Relaxed structures from a DFT study of these cases:
- an O vacancy with added 2 H near the interface of monoclinic HfO2(001) on amorphous SiO2
- an O vacancy near the interface of monoclinic HfO2(001) on amorphous SiO2

They can include metastable forms and reference structures, such as a clean host or a free molecule. Learned potentials proposed many of the starting structures, and made any amorphous part.

A periodic cell (H2Hf50O177Si39, charge +2), relaxed in r2SCAN:
268
Lattice="11.4649 0 0 0.1224 11.5557 0 0 0 26.6217" pbc="T T T"
O 0.522 4.083 0.031
O 10.482 1.837 0.072
O 2.89 8.653 0.067
O 7.948 8.869 0.114
O 3.447 11.325 0.085
O 1.201 6.729 0.221
O 6.111 4.17 0.281
O 2.772 2.3 0.5
O 0.597 9.309 0.498
O 7.455 0.282 0.597
O 9.659 5.294 0.558
Hf 5.684 11.422 0.643
O 5.496 7.028 0.728
Hf 3.583 6.799 0.894
Hf 10.002 9.034 0.954
Hf 0.771 2.253 1.187
Hf 7.731 4.528 1.198
Hf 9.123 0.813 1.371
Hf 4.7 3.206 1.356
Hf 2.408 10.112 1.522
Hf 0.136 5.596 1.564
O 3.6 4.933 1.741
Hf 6.839 8.022 1.664
O 1.184 0.329 1.759
O 8.298 2.725 1.789
O 5.859 9.76 1.883
O 10.641 7.377 2
O 5.473 1.482 2.36
O 7.755 6.195 2.449
O 10.132 10.722 2.391
O 0.917 3.793 2.526
O 3.295 8.379 2.552
O 10.813 1.777 2.725
O 8.623 8.702 2.731
O 6.297 4.066 2.805
O 1.654 6.298 2.841
O 3.849 10.996 2.773
O 3.542 2.887 3.221
O 10.339 5.151 3.244
O 8.138 0.59 3.267
O 1.25 9.767 3.264
O 5.892 7.615 3.484
Hf 0.225 0.031 3.623
Hf 7.149 2.332 3.646
Hf 2.629 4.658 3.667
Hf 9.514 7.003 3.693
Hf 4.844 9.386 3.718
Hf 3.983 1.088 3.998
Hf 10.866 3.386 4.122
Hf 6.334 5.728 4.14
Hf 1.778 7.965 4.1
Hf 8.685 10.345 4.075
O 1.941 0.838 4.396
O 8.86 3.061 4.508
O 4.331 5.436 4.468
O 6.67 10.066 4.461
O 11.231 7.621 4.562
O 5.875 1.358 5.031
O 10.559 10.597 5.048
O 1.313 3.679 5.091
O 8.228 5.973 5.107
O 3.655 8.29 5.148
O 11.157 1.519 5.341
O 4.384 10.77 5.336
O 6.607 3.831 5.374
O 2.067 6.122 5.414
O 8.962 8.437 5.4
O 3.605 2.092 5.9
O 10.505 4.429 5.941
O 1.377 9.014 5.922
O 8.298 11.376 5.923
O 5.975 6.653 6.046
Hf 1.607 1.797 6.25
Hf 8.495 4.115 6.31
Hf 3.945 6.408 6.334
Hf 10.869 8.677 6.327
Hf 6.3 11.021 6.262
Hf 9.918 0.49 6.683
Hf 5.33 2.801 6.68
Hf 0.772 5.108 6.743
Hf 3.122 9.712 6.701
Hf 7.709 7.403 6.768
O 2.123 11.494 7.019
O 4.383 4.585 7.129
O 6.756 9.198 7.12
O 9.018 2.324 7.179
O 11.277 6.884 7.2
O 6.251 1.118 7.665
O 1.655 3.414 7.709
O 10.882 10.355 7.659
O 8.572 5.718 7.76
O 4.033 8.02 7.753
O 4.806 10.589 7.919
O 0.111 1.352 7.977
O 7.016 3.691 7.98
O 2.467 5.973 8.014
O 9.368 8.263 8.113
O 8.835 0.173 8.531
O 4.308 2.498 8.54
O 2.038 9.373 8.491
O 11.123 4.732 8.611
O 6.667 7.111 8.69
Hf 1.122 11.175 8.841
Hf 7.925 1.974 8.909
Hf 3.327 4.262 8.933
Hf 5.695 8.886 8.928
Hf 10.237 6.551 9.04
Hf 4.779 0.662 9.242
Hf 9.367 9.962 9.316
Hf 0.174 2.943 9.36
Hf 7.042 5.258 9.377
Hf 2.567 7.605 9.357
O 2.753 0.355 9.59
O 0.567 7.188 9.781
O 7.424 9.618 9.756
O 5.049 4.985 9.867
O 9.646 2.492 9.991
O 11.286 10.109 10.216
O 6.651 0.912 10.274
O 2.03 3.231 10.292
O 8.886 5.465 10.38
O 4.457 7.806 10.391
O 7.303 3.411 10.527
O 5.154 10.316 10.518
O 0.482 0.995 10.611
O 2.779 5.696 10.652
O 9.784 7.769 10.932
O 2.152 8.865 11.036
O 4.386 1.651 11.06
O 11.288 4.011 11.231
O 9.011 11.04 11.19
Hf 2.404 1.291 11.412
Hf 9.255 3.838 11.523
Hf 0.247 8.316 11.52
Hf 4.637 6.025 11.635
O 6.66 6.18 11.553
Hf 7.051 10.54 11.628
Hf 6.178 2.272 11.811
Hf 3.842 9.573 11.897
Hf 10.835 11.358 11.874
Hf 1.574 4.622 12.043
Hf 8.292 7.046 12.342
O 2.802 11.169 12.303
O 7.5 8.827 12.376
O 5.039 3.929 12.55
O 1.224 6.955 12.704
O 2.576 2.909 12.798
O 10.995 9.671 12.755
O 7.133 0.716 12.928
O 7.927 2.962 12.916
O 9.653 5.27 13.032
O 3.856 7.81 12.966
O 5.366 10.578 13.095
O 3.215 5.503 13.246
O 0.343 0.715 13.405
H 9.434 0.743 13.479
O 4.821 1.676 13.607
O 10.256 2.899 13.647
Si 4.003 3.141 13.568
Si 2.595 6.971 13.622
H 11 2.252 13.708
Si 8.275 1.607 13.782
O 0.673 4.672 13.822
Si 10.596 4.482 14.148
Si 4.993 0.13 14.266
O 8.077 6.887 14.293
O 1.479 9.907 14.414
Si 0.668 11.322 14.708
O 3.778 11.28 15.018
O 3.766 3.544 15.068
O 2.301 7.486 15.118
O 10.678 10.948 15.326
O 6.074 0.249 15.442
O 8.034 1.814 15.361
O 9.085 8.884 15.558
O 10.275 4.581 15.709
Si 1.644 8.869 15.672
Si 8.296 7.48 15.769
O 1.402 0.474 15.897
Si 10.328 9.638 16.227
Si 6.747 1.433 16.321
O 0.164 8.651 16.263
Si 2.887 11.252 16.359
O 5.822 2.76 16.483
Si 4.461 3.657 16.522
O 6.888 7.721 16.494
O 4.663 5.238 16.739
O 2.577 9.69 16.723
O 9.137 6.561 16.815
Si 10.256 5.44 17.099
O 0.228 6.128 17.384
O 3.46 0.471 17.574
O 3.393 3.107 17.588
O 4.655 7.761 17.689
O 9.958 10.083 17.706
O 7.108 0.836 17.765
Si 6.191 8.297 17.824
O 6.464 9.88 17.845
Si 4.227 6.216 17.967
O 2.66 6.134 18.266
Si 3.034 1.789 18.441
O 9.952 4.514 18.407
O 1.46 1.721 18.746
Si 1.133 6.283 18.727
Si 6.973 11.114 18.765
O 5.088 5.653 19.213
O 6.744 7.698 19.238
Si 9.936 10.61 19.224
O 10.704 0.389 19.332
O 0.92 7.71 19.442
O 8.366 10.851 19.556
O 3.927 1.813 19.767
Si 10.729 4.311 19.849
O 0.668 5.119 19.751
O 5.775 11.347 19.81
Si 0.348 1.416 19.89
Si 6.22 6.415 20.077
O 11.026 2.776 20.195
O 10.606 9.501 20.188
O 7.46 5.444 20.375
O 1.785 9.983 20.441
Si 0.598 8.86 20.511
Si 4.749 0.78 20.701
O 9.856 4.857 21.094
O 1.115 0.853 21.211
O 5.827 1.648 21.529
O 5.497 6.79 21.489
O 3.743 11.499 21.538
Si 8.354 4.978 21.64
Si 2.161 11.111 21.567
O 5.241 4.16 21.966
O 0.544 8.334 22.05
O 7.759 3.539 22.164
Si 6.251 2.954 22.364
Si 5.039 5.661 22.554
O 8.286 6.132 22.8
O 1.708 10.485 23.011
O 3.534 5.792 23.062
Si 0.727 9.222 23.392
O 6.051 2.464 23.906
O 5.961 5.787 23.886
O 10.766 9.738 23.941
Si 7.348 6.557 24.064
O 10.154 0.659 24.29
O 1.669 4.728 24.346
O 7.09 8.128 24.3
O 11.242 2.968 24.388
Si 3.197 5.172 24.527
O 8.281 10.389 24.477
O 3.523 1.409 24.571
O 1.318 8.313 24.59
O 10.646 5.471 24.755
Si 9.817 10.73 24.77
Si 4.788 2.424 24.883
O 4.09 3.869 24.925
Si 0.303 4.354 25.04
Si 11.09 1.592 25.172
Si 7.273 9.407 25.286
O 8.085 5.997 25.418
O 1.121 1.063 25.667
O 3.468 6.225 25.672
O 5.943 10.201 25.708
Si 9.66 6.197 25.799
Si 2.752 1.089 25.961
O 10.124 7.705 26.016
Si 1.389 8.204 26.186
O 5.198 1.829 26.361
O 9.979 10.76 26.396

A periodic cell (H2Hf50O177Si39, charge -1, net moment 1 μB), relaxed in r2SCAN:
268
Lattice="11.4649 0 0 0.1224 11.5557 0 0 0 26.6217" pbc="T T T"
O 10.504 1.833 0.098
O 0.534 4.084 0.051
O 2.888 8.649 0.097
O 7.946 8.831 0.098
O 3.464 11.326 0.078
O 1.18 6.734 0.204
O 6.185 4.17 0.287
O 2.793 2.304 0.506
O 9.654 5.309 0.511
O 0.598 9.321 0.524
O 7.464 0.245 0.637
Hf 5.687 11.407 0.707
O 5.459 7.016 0.772
Hf 3.547 6.788 0.978
Hf 10.004 9.025 0.982
Hf 0.794 2.244 1.22
Hf 7.784 4.497 1.241
Hf 9.139 0.792 1.411
Hf 4.761 3.203 1.386
Hf 0.151 5.592 1.587
Hf 2.432 10.114 1.554
O 3.635 4.895 1.735
Hf 6.842 7.986 1.679
O 1.212 0.326 1.761
O 8.331 2.691 1.794
O 5.885 9.73 1.885
O 10.646 7.361 1.987
O 5.507 1.456 2.36
O 10.158 10.698 2.397
O 0.944 3.785 2.536
O 7.777 6.174 2.456
O 3.324 8.375 2.567
O 10.837 1.763 2.731
O 8.636 8.684 2.716
O 6.321 4.032 2.81
O 1.724 6.294 2.791
O 3.902 10.99 2.753
O 3.592 2.874 3.231
O 10.368 5.14 3.235
O 8.185 0.581 3.303
O 1.288 9.764 3.275
O 5.931 7.603 3.503
Hf 0.244 0.027 3.657
Hf 7.18 2.317 3.695
Hf 2.659 4.637 3.693
Hf 9.526 6.993 3.717
Hf 4.876 9.372 3.75
Hf 4.016 1.072 4.035
Hf 1.813 7.952 4.133
Hf 8.701 10.312 4.109
Hf 10.895 3.37 4.159
Hf 6.359 5.7 4.177
O 1.975 0.818 4.384
O 4.358 5.422 4.45
O 6.688 10.064 4.445
O 8.889 3.085 4.473
O 11.265 7.595 4.538
O 5.916 1.332 5.039
O 10.591 10.576 5.04
O 1.357 3.663 5.084
O 8.264 5.951 5.107
O 3.695 8.274 5.154
O 11.187 1.492 5.319
O 4.408 10.753 5.336
O 6.637 3.804 5.37
O 2.107 6.113 5.388
O 8.987 8.411 5.359
O 3.643 2.056 5.904
O 1.409 8.99 5.917
O 10.542 4.379 5.969
O 5.998 6.601 6.047
O 8.326 11.266 5.958
Hf 1.634 1.768 6.274
Hf 10.888 8.662 6.336
Hf 6.317 10.981 6.307
Hf 8.516 4.061 6.356
Hf 3.969 6.385 6.372
Hf 9.94 0.452 6.722
Hf 5.373 2.769 6.729
Hf 3.154 9.679 6.746
Hf 0.817 5.109 6.774
Hf 7.74 7.365 6.791
O 2.176 11.469 7.009
O 8.94 2.213 7.054
O 4.403 4.551 7.102
O 6.744 9.137 7.081
O 11.354 6.9 7.193
O 10.935 10.298 7.644
O 6.264 1.058 7.67
O 1.706 3.384 7.684
O 8.628 5.67 7.752
O 4.052 7.981 7.757
O 0.153 1.329 7.914
O 4.83 10.543 7.926
O 7.048 3.651 7.982
O 2.497 5.957 8.015
O 9.387 8.227 8.021
O 4.346 2.47 8.545
O 2.068 9.342 8.513
O 8.937 0.14 8.58
O 11.279 4.807 8.602
O 6.71 7.071 8.665
Hf 5.704 8.829 8.944
Hf 1.145 11.163 8.856
Hf 7.961 1.906 8.956
Hf 3.384 4.25 8.962
Hf 10.277 6.554 9.065
Hf 4.8 0.63 9.292
Hf 0.241 2.964 9.33
Hf 7.161 5.234 9.428
Hf 9.423 9.845 9.372
Hf 2.531 7.58 9.458
O 2.788 0.295 9.618
O 9.689 2.756 9.582
O 7.433 9.568 9.711
O 5.119 4.961 9.829
O 0.568 7.159 9.907
O 11.324 10.18 10.196
O 6.662 0.804 10.281
O 2.131 3.203 10.278
O 9.005 5.506 10.39
O 4.466 7.764 10.391
O 0.541 1.041 10.498
O 7.288 3.426 10.549
O 5.171 10.244 10.522
O 2.857 5.644 10.625
O 9.748 7.984 10.722
O 4.436 1.613 11.092
O 2.139 8.843 11.119
O 11.344 3.931 11.19
O 9.014 10.92 11.18
Hf 2.425 1.257 11.452
Hf 9.265 3.549 11.495
O 6.741 6.138 11.492
Hf 4.758 5.935 11.615
Hf 7.1 10.431 11.634
Hf 0.154 8.259 11.738
Hf 6.325 2.165 11.841
Hf 10.823 11.534 11.759
Hf 3.874 9.495 11.902
H 9.97 1.822 11.965
Hf 1.604 4.597 12.017
Hf 8.468 6.976 12.318
O 2.973 11.164 12.325
O 7.554 8.718 12.355
O 5.153 3.848 12.541
O 1.499 6.868 12.588
O 11.045 9.839 12.72
O 2.631 2.888 12.804
O 7.248 0.551 13.021
O 9.38 4.938 13.003
O 4.038 7.739 13
O 7.936 2.878 13.103
O 5.448 10.48 13.107
O 0.556 0.667 13.219
O 10.514 7.065 13.185
O 3.359 5.398 13.261
Si 4.084 3.082 13.524
O 4.877 1.588 13.635
O 0.504 4.75 13.64
Si 2.769 6.882 13.586
H 9.609 0.951 13.864
Si 8.266 1.509 13.916
Si 10.6 5.543 13.89
Si 5.038 0.029 14.258
O 8.013 6.84 14.3
O 1.578 9.787 14.277
Si 0.75 11.229 14.481
O 3.836 3.464 15.04
O 3.851 11.07 15.011
O 2.355 7.381 15.077
O 10.764 10.904 15.169
O 6.05 0.164 15.51
O 7.977 1.755 15.503
O 10.402 5.34 15.499
Si 1.629 8.759 15.541
O 8.973 8.96 15.535
O 1.449 0.376 15.725
Si 8.152 7.556 15.712
O 0.097 8.546 15.995
Si 10.337 9.623 16.055
Si 2.864 11.12 16.269
Si 6.693 1.341 16.404
O 6.699 7.851 16.351
Si 4.411 3.549 16.526
O 5.75 2.645 16.636
O 2.461 9.585 16.678
O 4.641 5.122 16.789
O 8.877 6.728 16.941
Si 10.161 5.758 17.036
O 3.399 0.336 17.518
O 3.261 2.998 17.518
O 11.455 6.541 17.619
O 4.5 7.681 17.623
O 10.128 10.108 17.573
Si 6.017 8.269 17.736
O 7.051 0.743 17.86
Si 4.088 6.139 17.921
O 6.217 9.854 17.893
O 2.503 6.013 18.083
O 9.953 4.561 18.159
Si 2.968 1.656 18.358
O 1.404 1.551 18.715
Si 1.088 6.328 18.77
Si 6.912 10.996 18.801
O 6.604 7.622 19.121
Si 9.949 10.467 19.118
O 4.843 5.661 19.272
O 10.611 0.284 19.441
O 8.354 10.579 19.433
Si 10.639 4.299 19.634
O 3.918 1.706 19.652
O 0.594 5.084 19.681
O 1.231 7.656 19.663
Si 0.261 1.371 19.847
O 10.916 2.752 19.965
Si 6.066 6.396 20.024
O 10.648 9.315 20.025
O 5.824 11.27 19.966
O 7.294 5.395 20.282
Si 0.652 8.859 20.541
O 1.733 10.082 20.476
Si 4.722 0.77 20.69
O 9.729 4.832 20.866
O 1.034 0.944 21.228
O 5.751 1.718 21.488
Si 8.269 4.987 21.507
O 5.445 6.823 21.471
O 3.56 0.021 21.569
Si 2.094 11.213 21.599
O 5.187 4.202 21.995
O 7.708 3.565 22.111
O 0.527 8.413 22.096
Si 6.202 2.989 22.353
Si 5.018 5.712 22.571
O 8.258 6.176 22.635
O 1.655 10.583 23.045
O 3.533 5.852 23.125
Si 0.709 9.294 23.437
O 6.056 2.458 23.884
O 5.998 5.846 23.852
Si 7.399 6.611 23.963
O 10.731 9.769 23.962
O 7.128 8.177 24.234
O 10.149 0.683 24.319
O 11.23 2.983 24.414
O 1.727 4.649 24.37
O 8.261 10.436 24.505
O 3.538 1.441 24.585
Si 3.226 5.179 24.58
O 1.331 8.389 24.614
O 10.736 5.511 24.745
Si 9.796 10.761 24.807
Si 4.819 2.432 24.904
O 4.168 3.9 24.932
Si 0.338 4.353 25.064
Si 11.101 1.603 25.202
O 8.173 6.031 25.265
Si 7.268 9.415 25.297
O 1.139 1.067 25.654
O 3.452 6.225 25.728
O 5.936 10.194 25.727
Si 9.705 6.226 25.764
Si 2.769 1.098 25.975
O 10.155 7.735 25.997
Si 1.386 8.221 26.213
O 5.237 1.834 26.369
O 9.977 10.768 26.421

A periodic cell (H2Hf50O177Si39, charge -1, net moment 1 μB), relaxed in r2SCAN:
268
Lattice="11.4649 0 0 0.1224 11.5557 0 0 0 26.6217" pbc="T T T"
O 0.53 4.083 0.049
O 10.499 1.833 0.097
O 2.881 8.648 0.094
O 7.939 8.829 0.097
O 3.458 11.326 0.076
O 1.173 6.733 0.2
O 6.178 4.17 0.292
O 2.787 2.304 0.505
O 9.649 5.306 0.512
O 0.59 9.32 0.522
O 7.457 0.244 0.634
Hf 5.68 11.405 0.707
O 5.451 7.016 0.77
Hf 3.539 6.786 0.975
Hf 9.997 9.024 0.98
Hf 0.787 2.244 1.22
Hf 7.778 4.495 1.244
Hf 9.132 0.791 1.408
Hf 4.754 3.2 1.389
Hf 0.145 5.591 1.585
Hf 2.425 10.113 1.552
O 3.63 4.895 1.736
Hf 6.834 7.983 1.677
O 1.206 0.326 1.76
O 8.325 2.689 1.794
O 5.879 9.728 1.884
O 10.639 7.36 1.986
O 5.5 1.454 2.361
O 10.15 10.697 2.395
O 0.936 3.784 2.537
O 7.77 6.172 2.457
O 3.317 8.373 2.563
O 10.83 1.761 2.729
O 8.629 8.682 2.712
O 6.316 4.029 2.816
O 1.719 6.293 2.785
O 3.896 10.988 2.752
O 3.583 2.872 3.232
O 10.361 5.138 3.233
O 8.176 0.579 3.298
O 1.281 9.762 3.271
O 5.922 7.598 3.503
Hf 0.24 0.025 3.653
Hf 7.172 2.314 3.699
Hf 2.649 4.636 3.692
Hf 9.518 6.992 3.714
Hf 4.868 9.369 3.749
Hf 4.009 1.069 4.034
Hf 1.806 7.95 4.129
Hf 8.694 10.31 4.104
Hf 10.886 3.369 4.159
Hf 6.349 5.698 4.18
O 1.969 0.816 4.385
O 6.681 10.059 4.443
O 8.879 3.086 4.473
O 4.351 5.412 4.455
O 11.257 7.595 4.533
O 5.906 1.332 5.039
O 10.584 10.573 5.037
O 1.349 3.659 5.088
O 8.256 5.947 5.109
O 3.685 8.27 5.15
O 11.18 1.49 5.316
O 4.404 10.751 5.334
O 6.63 3.803 5.383
O 2.095 6.107 5.378
O 8.978 8.407 5.356
O 3.635 2.057 5.906
O 1.401 8.989 5.91
O 8.318 11.274 5.944
O 10.533 4.377 5.966
O 5.99 6.596 6.052
Hf 1.625 1.768 6.276
Hf 10.881 8.654 6.332
Hf 6.311 10.975 6.304
Hf 8.508 4.078 6.355
Hf 3.956 6.376 6.374
Hf 9.94 0.439 6.71
Hf 5.353 2.772 6.735
Hf 3.144 9.677 6.743
Hf 0.817 5.098 6.779
Hf 7.729 7.364 6.794
O 2.176 11.475 7.01
O 8.942 2.22 7.05
O 4.396 4.546 7.117
O 6.734 9.134 7.079
O 11.339 6.885 7.183
O 10.93 10.297 7.637
O 6.26 1.057 7.667
O 1.702 3.374 7.694
O 4.045 7.979 7.749
O 8.616 5.674 7.757
O 0.143 1.322 7.913
O 4.823 10.547 7.929
O 7.054 3.648 8.003
O 2.485 5.95 7.993
O 9.382 8.232 8.01
O 8.906 0.126 8.544
O 2.055 9.355 8.493
O 4.349 2.462 8.566
O 11.249 4.78 8.602
O 6.716 7.069 8.684
Hf 7.955 1.911 8.898
Hf 1.147 11.158 8.855
Hf 3.379 4.252 8.997
Hf 5.689 8.828 8.952
Hf 10.271 6.556 9.054
Hf 4.796 0.621 9.305
Hf 0.244 2.95 9.336
Hf 2.535 7.582 9.447
Hf 9.412 9.844 9.361
Hf 7.143 5.241 9.473
O 2.791 0.294 9.631
O 9.684 2.635 9.656
O 7.426 9.576 9.706
O 5.131 4.949 9.812
O 0.539 7.198 9.875
O 11.305 10.175 10.189
O 6.692 0.859 10.282
O 2.119 3.18 10.289
O 9.039 5.452 10.388
O 4.451 7.813 10.38
O 0.543 1.022 10.502
O 5.186 10.274 10.526
O 7.385 3.316 10.583
O 2.771 5.749 10.561
O 9.713 7.972 10.708
O 4.436 1.608 11.118
O 2.124 8.858 11.102
O 11.358 3.913 11.196
O 8.998 10.963 11.17
Hf 2.403 1.226 11.487
Hf 9.342 3.624 11.529
O 6.778 6.038 11.492
Hf 4.689 5.842 11.643
Hf 7.086 10.426 11.623
Hf 0.146 8.255 11.719
Hf 10.82 11.517 11.757
Hf 6.265 2.174 11.868
Hf 3.877 9.45 11.889
H 9.967 1.813 11.975
Hf 1.7 4.601 12.004
Hf 8.44 6.971 12.324
O 7.537 8.712 12.334
O 2.999 11.138 12.339
O 1.486 6.911 12.604
O 5.192 3.771 12.694
O 11.027 9.831 12.721
O 2.626 2.839 12.834
O 7.184 0.565 12.999
O 8.02 2.81 13.021
O 4.014 7.74 13.029
O 9.402 4.932 13.05
O 5.458 10.424 13.112
O 0.583 0.66 13.194
O 10.507 7.065 13.158
O 3.311 5.402 13.306
Si 4.056 2.996 13.593
O 0.537 4.756 13.62
Si 2.742 6.899 13.615
O 4.801 1.493 13.695
H 9.561 0.8 13.838
Si 8.263 1.458 13.888
Si 10.654 5.563 13.891
O 8.024 6.867 14.306
O 1.572 9.784 14.289
Si 5.152 11.493 14.287
Si 0.789 11.244 14.475
O 3.776 3.421 15.088
O 2.322 7.383 15.113
O 3.905 10.89 15.085
O 10.807 10.949 15.186
O 6.077 0.121 15.506
O 7.968 1.751 15.463
O 10.458 5.384 15.503
O 8.941 9.033 15.521
Si 1.583 8.756 15.556
O 1.534 0.406 15.676
Si 8.168 7.599 15.71
O 11.501 8.54 15.958
Si 10.323 9.664 16.041
Si 2.873 11.081 16.292
Si 6.698 1.317 16.387
O 6.712 7.852 16.361
Si 4.407 3.526 16.549
O 5.747 2.614 16.617
O 2.36 9.588 16.73
O 4.655 5.101 16.791
O 8.93 6.794 16.93
Si 10.203 5.808 17.036
O 3.414 0.319 17.527
O 3.28 2.989 17.571
O 11.494 6.58 17.637
O 4.511 7.669 17.62
O 10.132 10.148 17.562
Si 6.024 8.267 17.742
O 7.07 0.732 17.847
Si 4.107 6.124 17.92
O 6.214 9.852 17.902
O 2.525 5.994 18.096
O 9.976 4.607 18.156
Si 2.974 1.631 18.376
O 1.405 1.516 18.71
Si 1.12 6.338 18.789
Si 6.921 10.993 18.802
O 6.613 7.622 19.126
Si 9.958 10.469 19.117
O 4.867 5.649 19.269
O 8.362 10.569 19.433
O 10.608 0.284 19.475
Si 10.653 4.315 19.631
O 3.91 1.68 19.679
O 0.606 5.101 19.697
O 1.284 7.661 19.686
Si 0.267 1.372 19.853
O 10.934 2.763 19.938
Si 6.08 6.393 20.027
O 10.669 9.3 19.992
O 5.84 11.272 19.972
O 7.309 5.394 20.287
Si 0.67 8.866 20.538
O 1.737 10.099 20.482
Si 4.732 0.756 20.71
O 9.738 4.824 20.871
O 1.05 0.962 21.235
O 5.759 1.71 21.501
Si 8.279 4.982 21.513
O 5.45 6.818 21.471
O 3.573 0.006 21.595
Si 2.1 11.223 21.612
O 5.193 4.197 21.995
O 7.714 3.562 22.117
O 0.523 8.426 22.093
Si 6.208 2.987 22.36
Si 5.02 5.707 22.57
O 8.264 6.172 22.642
O 3.533 5.847 23.121
O 1.647 10.593 23.054
Si 0.702 9.301 23.438
O 6.058 2.462 23.893
O 5.997 5.842 23.852
Si 7.397 6.608 23.965
O 10.723 9.771 23.962
O 7.125 8.175 24.233
O 10.14 0.685 24.319
O 11.228 2.982 24.412
O 1.721 4.652 24.365
O 8.252 10.437 24.505
O 3.535 1.442 24.585
Si 3.221 5.178 24.576
O 1.323 8.391 24.612
O 10.728 5.508 24.745
Si 9.787 10.763 24.807
Si 4.816 2.433 24.907
O 4.162 3.9 24.932
Si 0.334 4.353 25.062
Si 11.096 1.603 25.201
O 8.166 6.029 25.271
Si 7.261 9.413 25.296
O 1.134 1.066 25.652
O 3.446 6.226 25.724
O 5.929 10.191 25.726
Si 9.7 6.223 25.765
Si 2.764 1.098 25.974
O 10.149 7.733 25.996
Si 1.378 8.221 26.21
O 5.23 1.834 26.372
O 9.969 10.768 26.42
